DFT results

crystal; space group; case; theory; result
MgAu₈Al₂; P1̄; -; DFT-PBEsol; density of states within about 0.4 eV of the Fermi level 0.235 states/eV per atom
TaWMoP₃; R3; -; DFT-r2SCAN; density of states within about 0.4 eV of the Fermi level 0.439 states/eV per atom
La₂Pd₃RuGe₄; P4̄m2; neutral Ru on the Pd site (5-fold site), supercell of 30 atoms; SOGGA11; density of states within about 0.4 eV of the Fermi level 0.529 states/eV per atom
V₄AlC₂; Cmcm; substitutional B impurity at the C site, site fraction 1/12; DFT-r2SCAN; density of states within about 0.4 eV of the Fermi level 0.586 states/eV per atom
YbIr2; Fd-3m; neutral N interstitial, 24-atom cell; r²SCAN-L; density of states within about 0.4 eV of the Fermi level 0.728 states/eV per atom
YIrAl₄Si₂; P4/mmm; substitutional Zn impurity at the Al site, site fraction 1/16; DFT-r2SCAN; density of states within about 0.4 eV of the Fermi level 0.278 states/eV per atom
CaLaPt₂Ni₆B₂; P6/mmm; -; SG4; density of states within about 0.4 eV of the Fermi level 0.450 states/eV per atom
YIn₂Sc₃Pd₆; Immm; -; vdW-DF-cx; density of states within about 0.4 eV of the Fermi level 0.574 states/eV per atom
La2Ag3Zn4In; P-4m2; neutral Ag vacancy (4-fold site), 30-atom cell; DFT-r2SCAN; density of states within about 0.4 eV of the Fermi level 0.658 states/eV per atom
InSb; Cmcm; substitutional Co impurity at the In site (site 1 of 2), with 8.33% cobalt; DFT-HSE06; density of states within about 0.4 eV of the Fermi level 0.357 states/eV per atom
NbMo; Pm3̄m; -; vdW-DF-C09; density of states within about 0.4 eV of the Fermi level 0.682 states/eV per atom
GeSi₁₃C₂; Cm; neutral C on the Si site (site 6 of 10), supercell of 32 atoms; DFT-HSE06; density of states within about 0.4 eV of the Fermi level 0.046 states/eV per atom
RuCo₃Si₄; P4/mmm; neutral Co-site vacancy (site 1 of 2), supercell of 32 atoms; MS1; "density of states within about 0.4 eV of the Fermi level 0.280 states/eV per atom; spin polarisation near the Fermi level 32.71 %; net spin moment of the cell 9.038 μB; largest spin moment on one atom 1.042 μB"
ZrTiCu; P4/nmm; Ag substituting for Ti, 1 in 8; HISS; density of states within about 0.4 eV of the Fermi level 0.572 states/eV per atom
Ti₄VN₄; I4/m; substitutional Mo impurity at the vanadium site, site fraction 1/4; DFT-PBEsol; density of states within about 0.4 eV of the Fermi level 0.434 states/eV per atom
CaPt2In; P63/mmc; Cd substituting for Ca, 1 in 8; N12; density of states within about 0.4 eV of the Fermi level 0.408 states/eV per atom
ZrMo₂ Laves phase; -; -; OFR2; density of states within about 0.4 eV of the Fermi level 0.625 states/eV per atom
Hf3Zr3MnSn2; P-62m; As substituting for Sn, 25% As; SCAN+rVV10; density of states within about 0.4 eV of the Fermi level 0.951 states/eV per atom
Cu₃AlTe₄; P4̄3m; substitutional Ga impurity at the Al site, site fraction 1/4; r²SCAN-L; density of states within about 0.4 eV of the Fermi level 0.524 states/eV per atom
La₃Al₃Ga; Imm2; -; SG4; "density of states within about 0.4 eV of the Fermi level 1.012 states/eV per atom; energy of mixing from La3Ga4 and La3Al4 in the Immm structure -2.495 meV/atom"
HfCoNiGa; F4̄3m; substitutional Hg impurity at the Ga site, site fraction 1/8; DFT-PBEsol; "density of states within about 0.4 eV of the Fermi level 0.787 states/eV per atom; spin polarisation near the Fermi level -2.98 %; net spin moment of the cell 1.822 μB; largest spin moment on one atom 0.191 μB"
Sn₂Mo₂S₇Te; Cm; substitutional Se impurity at the S site (site 4 of 5), site fraction 1/28; HSE03; density of states within about 0.4 eV of the Fermi level 0.280 states/eV per atom
Mg₄RhPd₂Au; R3̄m; neutral Au-site vacancy, supercell of 32 atoms; r²SCAN+SOC; density of states within about 0.4 eV of the Fermi level 0.355 states/eV per atom
MgZrRuRh; P4mm; substitutional Cu impurity at the Mg site, site fraction 1/8; HSEsol; density of states within about 0.4 eV of the Fermi level 0.343 states/eV per atom
PtAu₇; Fm3̄m; neutral Pt-site vacancy, supercell of 32 atoms; HSE12s; density of states within about 0.4 eV of the Fermi level 0.234 states/eV per atom
Ti3InN; Cmmm; -; DFT-HSE06; density of states within about 0.4 eV of the Fermi level 0.483 states/eV per atom
ZrTiTe₃; P1̄; substitutional Se impurity at the Te site (4-fold site), site fraction 1/18; HISS; density of states within about 0.4 eV of the Fermi level 0.166 states/eV per atom
TiNiSi₄; C2/m; -; rev-vdW-DF2; density of states within about 0.4 eV of the Fermi level 0.356 states/eV per atom
TaMoS₂Se₂; Pmc2₁; -; rVV10; density of states within about 0.4 eV of the Fermi level 0.548 states/eV per atom
lanthanum iron garnet (La₃Fe₅O₁₂); -; substitutional Ba impurity at the La site, site fraction 1/12; DFT-PBEsol; "density of states within about 0.4 eV of the Fermi level 0.425 states/eV per atom; spin polarisation near the Fermi level -88.21 %; net spin moment of the cell 69 μB; largest spin moment on one atom 3.376 μB"
Ru₃Co₅Si₈; R3; -; DFT (LDA); "density of states within about 0.4 eV of the Fermi level 0.609 states/eV per atom; largest spin moment on one atom 0.000 μB"
CaPdSnGe; Cmc2₁; -; DFT (LDA); density of states within about 0.4 eV of the Fermi level 0.363 states/eV per atom